Simulation summary

compound  space group  theory  remark  result
Y₄AuZn₂Al  R-3m  r2SCAN  -  zz component of the Zn electric-field-gradient tensor in its principal axis system 0.21 ×10²¹ V/m²; η of the EFG at Zn 0.00; Zn quadrupolar coupling constant CQ (absolute value) 0.605 MHz; maximum zinc nuclear quadrupole resonance (NQR) frequency 0.182 MHz; zz component of the Al electric-field-gradient tensor in its principal axis system -0.37 ×10²¹ V/m²; η of the EFG at Al 0.00
Rb₃SrCa₂Cl₉  P-3m1  r2SCAN+rVV10  -  Ca–Cl nearest-neighbor distance 2.66 Å; Sr–Cl nearest-neighbor distance 2.80 Å; Rb–Cl nearest-neighbor distance 3.71 Å
Lu₃Ga₅  Pnma  r2SCAN  -  Fermi-level DOS projected onto Lu 5d orbitals (per eV per Lu atom) 0.61; Fermi-level DOS projected onto Lu 4f orbitals (per eV per Lu atom) 0.004; Fermi-level DOS projected onto Ga 4s orbitals (per eV per Ga atom) 0.030; Fermi-level DOS projected onto Ga 4p orbitals (per eV per Ga atom) 0.30
Pd3Pt3Cu2  Pmmm  r2SCAN  -  R(450 nm) 69 %; R(550 nm) 70 %; R(633 nm) 74 %; R(650 nm) 74 %
Na2Rh2TiO6  C2/m  r2SCAN  -  m*h,b 3.2 m_e; valence-band hole effective mass at an angle of 8° to a 3.4 m_e; valence-band hole effective mass at an angle of 8° to the reciprocal axis c* 15 m_e
U₃Hf₂ZrN₆  C2/m  r2SCAN  -  electronic density of states at the Fermi level N(EF) 0.35 per eV per atom
Hf3Pd4Bi2Sb2  I-42m  r2SCAN  -  bismuth 6p occupation number per atom 3.6; centre of gravity of the occupied Bi 6p states with respect to the top of the valence band -2.77 eV; antimony 5s occupation number per atom 1.5; centre of gravity of the occupied Sb 5s states with respect to the top of the valence band -10.04 eV; antimony 5p occupation number per atom 3.6; centre of gravity of the occupied Sb 5p states with respect to the top of the valence band -3.41 eV
FrPaO₃  Pm-3m  r2SCAN shifted to the HSE06 gap  -  photon energy at which the direct absorption coefficient reaches 10 μm⁻¹ 5.27 eV; direct optical absorption coefficient α at λ = 589 nm 0.00 per μm; theoretical maximum power conversion efficiency of a 0.5 μm thick solar cell from direct absorption 0.0 %
Y₅AlS₄  I4/m  r2SCAN  -  shear modulus 52.6 GPa; Young modulus 130 GPa; Poisson ratio (ν) 0.23; density 4.44 g/cm³; bulk modulus B 81.7 GPa; universal anisotropy index A^U 0.90
MgCd3Br8  R-3m  r2SCAN+rVV10  -  formation energy -1.21 eV per atom
Ba₂Cu₂RuO₆  C2/m  r2SCAN  -  Cu–O nearest-neighbor distance 1.83 Å; Ru–O nearest-neighbor distance 1.96 Å; Ba–O nearest-neighbor distance 2.72 Å
Ta₄V₃Rh  P4/mmm  r2SCAN  -  tantalum 5d occupation number per atom 4.0; mean energy of the filled tantalum 5d states measured from the Fermi level -2.10 eV; vanadium 3d occupation number per atom 4.0; mean energy of the filled vanadium 3d states measured from the Fermi level -1.30 eV; rhodium 4d occupation number per atom 8.1; mean energy of the filled rhodium 4d states measured from the Fermi level -3.69 eV
Zr2TeSe2  Immm  r2SCAN+rVV10  metallic, and in good metals electrons carry most of the heat  Pugh's ratio B/G 1.57; vl 4.42 km/s; shear sound velocity 2.60 km/s; average sound velocity 2.88 km/s; Debye temperature (ΘD) 294 K; minimum phonon thermal conductivity 0.63 W/m·K
IrO(PO4)  C2/c  r2SCAN  -  on-site magnetic moment m_Ir 0.42 μB
TlAgSO₄  P6₃  r2SCAN  -  S quadrupolar coupling constant CQ (absolute value) 0.915 MHz; maximum sulfur nuclear quadrupole resonance (NQR) frequency 0.458 MHz
Sc2Co7  C2/m  r2SCAN  -  zz component of the Sc electric-field-gradient tensor in its principal axis system 2.57 ×10²¹ V/m²; η of the EFG at Sc 0.04; Sc quadrupolar coupling constant CQ (absolute value) 13.7 MHz; maximum scandium nuclear quadrupole resonance (NQR) frequency 2.93 MHz
NiTeSe3  C2/m  r2SCAN  -  average Ni Bader charge 0.41 e; average Te Bader charge 0.52 e; average Se Bader charge -0.31 e
Y₂ScPd₅Al₂  P4/mbm  r2SCAN  -  plasma frequency 4.40 eV; RMS Fermi velocity 4.78 ×10⁵ m/s; interconnect figure of merit ρλ 13.1 ×10⁻¹⁶ Ω m²; lowest free-carrier plasma energy 3.82 eV; maximum plasma frequency 5.38 eV; product of bulk resistivity and mean free path (ρ0λ) along the optimal axis 9.14 ×10⁻¹⁶ Ω m²
Hf5ZrN6  C2/m  r2SCAN  -  stiffness coefficient c44 203 GPa; stiffness coefficient c55 201 GPa; stiffness coefficient c66 165 GPa; stiffness coefficient c15 -53.3 GPa; stiffness coefficient c25 51.9 GPa; stiffness coefficient c35 0.9 GPa
CdGaAsS  R3m  r2SCAN  -  first-order pressure coefficient of the electronic gap 86.2 meV/GPa; computed ∂Eg/∂(ln V) -5.66 eV; computed volume deformation potential of the minimum direct band gap -5.66 eV; bulk modulus B 65.7 GPa
RhPd₅  P4/mmm  r2SCAN  -  Fermi-level DOS projected onto Rh 4d orbitals (per eV per Rh atom) 1.08; Fermi-level DOS projected onto Pd 4d orbitals (per eV per Pd atom) 1.05
Hf4FeRh3  P4/mmm  r2SCAN  -  shear modulus 51.8 GPa; Young modulus 141 GPa; Poisson ratio (ν) 0.36; density 13.2 g/cm³; bulk modulus B 173 GPa; universal anisotropy index A^U 0.55
Ca₃IrAl₃Si₂  P-62m  r2SCAN  -  cell volume per atom 19.8 Å3/atom
IrAl₆Ge₂  P-62m  r2SCAN  -  absorption cross section per unit volume of a small sphere in water from 400 to 700 nm 7.0 μm²/μm³; absorption cross section per unit volume of a small sphere in water from 700 to 1350 nm 4.0 μm²/μm³